Task: estimate the HSE06 result for the complex formed by a substitutional C dopant and a substitutional Au dopant (C_{Si}–Au_{Si}) in diamond cubic Si (Fd-3m) (charge -1, spin 1, about C3v symmetry, nucleus: Si with 4 Si at 2.35 to 2.38 Å, 5.51 Å from the atom with the most spin, mean of 3 alike).
Answer: Voronoi atomic spin population ρ 0.007 electrons, net s-electron spin within the atom's projector augmented-wave sphere 0.001 electrons and local p-channel spin population (PAW-sphere projection) 0.003 electrons